DFT results

At the MACE-MPA-0 (machine-learned potential) level, LaYO3 in P-6m2 shows a stiffness matrix element C44 of 21.86 GPa, an isotropic Poisson ratio (VRH) of 0.354, a speed of sound (longitudinal, polycrystalline) of 5.680 km s⁻¹, an aggregate shear-wave velocity VS of 2.697 km s⁻¹ and a Debye characteristic temperature from elastic data of 327.6 K.